With B3LYP-D4/C-PCM with 12 explicit outer waters, we obtain for the aqueous [Ge(C3H2O4)(H2O)] complex (trigonal pyramidal, singlet, ligand bound by 2 carboxyl O; ligand, in any protonation state: malonate) a mean coordination bond length ⟨Ge–O(carboxyl)⟩ of 1.956 Å, a mean Ge–O(water) bond distance of 1.991 Å, a count of donated hydrogen bonds to outer-sphere water of 2 and a number of H-bonds accepted from outer-shell waters of 5.